First-principles data

At the PET-OMAD-S (machine-learned potential) level, orthorhombic intermetallic La₂PtAlSn₂ [Imm2, no. 44] shows an E_f of -0.8 eV atom⁻¹.